Simulation summary

DFT-r2SCAN run on CaSr5O6 (space group C2/m, no. 12) finished: strongest infrared line = 213 cm-1, strongest infrared line's intensity = 1936 km/mol, total infrared intensity = 7698 km/mol, highest polar longitudinal frequency = 488 cm-1
r2SCAN+rVV10 and HSE06 run on Ta2CuF12 (space group P-1, no. 2) finished: strongest infrared line = 573 cm-1, strongest infrared line's intensity = 857 km/mol, total infrared intensity = 4215 km/mol, highest polar longitudinal frequency = 746 cm-1
DFT-r2SCAN run on VAg3S4 (space group Pmn2_1, no. 31) finished: strongest infrared line = 453 cm-1, strongest infrared line's intensity = 1113 km/mol, total infrared intensity = 3199 km/mol, highest polar longitudinal frequency = 485 cm-1
r2SCAN+U and HSE06 run on VO(SeO3) (space group P21/c) finished: strongest infrared line = 893 cm-1, strongest infrared line's intensity = 980 km/mol, total infrared intensity = 5151 km/mol, highest polar longitudinal frequency = 996 cm-1
DFT-r2SCAN run on CeSrO3 (space group Pnma, no. 62) finished: strongest infrared line = 367 cm-1, strongest infrared line's intensity = 976 km/mol, total infrared intensity = 5731 km/mol, highest polar longitudinal frequency = 603 cm-1
r2SCAN+U and HSE06 run on TaCo2Sr3O9 (space group C2, no. 5) finished: strongest infrared line = 296 cm-1, strongest infrared line's intensity = 3582 km/mol, total infrared intensity = 30662 km/mol, highest polar longitudinal frequency = 850 cm-1
DFT-r2SCAN run on pyrochlore La2Hf2O7 (space group Fd-3m) finished: strongest infrared line = 289 cm-1, strongest infrared line's intensity = 7143 km/mol, total infrared intensity = 11813 km/mol, highest polar longitudinal frequency = 646 cm-1
DFT-r2SCAN run on wurtzite-derived MgGeN2 finished: strongest infrared line = 617 cm-1, strongest infrared line's intensity = 728 km/mol, total infrared intensity = 3627 km/mol, highest polar longitudinal frequency = 834 cm-1
r2SCAN+U and HSE06 run on FeCaF6 (space group P-1, no. 2) finished: strongest infrared line = 480 cm-1, strongest infrared line's intensity = 658 km/mol, total infrared intensity = 2586 km/mol, highest polar longitudinal frequency = 721 cm-1
r2SCAN+rVV10 and r2SCAN run on AuAgBaGeSe4 (space group C2, no. 5) finished: strongest infrared line = 259 cm-1, strongest infrared line's intensity = 193 km/mol, total infrared intensity = 1010 km/mol, highest polar longitudinal frequency = 292 cm-1
DFT-r2SCAN run on SrSe2O5 (space group P-1, no. 2) finished: strongest infrared line = 781 cm-1, strongest infrared line's intensity = 637 km/mol, total infrared intensity = 3855 km/mol, highest polar longitudinal frequency = 908 cm-1
r2SCAN and HSE06 run on NaSr3Gd(PO4)3F (space group P-3) finished: strongest infrared line = 1037 cm-1, strongest infrared line's intensity = 2525 km/mol, total infrared intensity = 11868 km/mol, highest polar longitudinal frequency = 1136 cm-1
DFT-r2SCAN run on SrS4O13 (space group C2/c, no. 15) finished: strongest infrared line = 1406 cm-1, strongest infrared line's intensity = 1147 km/mol, total infrared intensity = 9889 km/mol, highest polar longitudinal frequency = 1449 cm-1
r2SCAN+rVV10 and r2SCAN run on SiP2Se6 (space group R3) finished: strongest infrared line = 260 cm-1, strongest infrared line's intensity = 1682 km/mol, total infrared intensity = 2537 km/mol, highest polar longitudinal frequency = 496 cm-1
DFT-r2SCAN run on SnCu2BaS4 (space group C2, no. 5) finished: strongest infrared line = 177 cm-1, strongest infrared line's intensity = 363 km/mol, total infrared intensity = 1628 km/mol, highest polar longitudinal frequency = 376 cm-1
r2SCAN+rVV10 and r2SCAN run on K2Se3 (space group Cmc2_1, no. 36) finished: strongest infrared line = 232 cm-1, strongest infrared line's intensity = 191 km/mol, total infrared intensity = 509 km/mol, highest polar longitudinal frequency = 252 cm-1
DFT-r2SCAN run on Cu5LaBa2S6 (space group C2/m, no. 12) finished: strongest infrared line = 177 cm-1, strongest infrared line's intensity = 938 km/mol, total infrared intensity = 3706 km/mol, highest polar longitudinal frequency = 380 cm-1
r2SCAN+U and HSE06 run on V2MgO2F6 (space group P1, no. 1) finished: strongest infrared line = 857 cm-1, strongest infrared line's intensity = 1159 km/mol, total infrared intensity = 5502 km/mol, highest polar longitudinal frequency = 963 cm-1
r2SCAN+rVV10 and r2SCAN run on PrRb2Cl5 (space group Pnma, no. 62) finished: strongest infrared line = 212 cm-1, strongest infrared line's intensity = 189 km/mol, total infrared intensity = 1056 km/mol, highest polar longitudinal frequency = 257 cm-1
r2SCAN+U and HSE06 run on CoLa4LiO8 (space group Cmmm, no. 65) finished: strongest infrared line = 284 cm-1, strongest infrared line's intensity = 2449 km/mol, total infrared intensity = 11909 km/mol, highest polar longitudinal frequency = 724 cm-1
r2SCAN+rVV10 and r2SCAN run on BiAuNa2 (space group Cmcm, no. 63) finished: strongest infrared line = 123 cm-1, strongest infrared line's intensity = 170 km/mol, total infrared intensity = 540 km/mol, highest polar longitudinal frequency = 189 cm-1
DFT-r2SCAN run on K4UO2(PO4)2 (space group P42/nmc) finished: strongest infrared line = 865 cm-1, strongest infrared line's intensity = 4357 km/mol, total infrared intensity = 10960 km/mol, highest polar longitudinal frequency = 1140 cm-1
DFT-r2SCAN run on eulytine (Bi4Si3O12) finished: strongest infrared line = 886 cm-1, strongest infrared line's intensity = 6843 km/mol, total infrared intensity = 19269 km/mol, highest polar longitudinal frequency = 994 cm-1
r2SCAN and HSE06 run on CuF3 (space group Im-3) finished: strongest infrared line = 548 cm-1, strongest infrared line's intensity = 1399 km/mol, total infrared intensity = 1628 km/mol, highest polar longitudinal frequency = 655 cm-1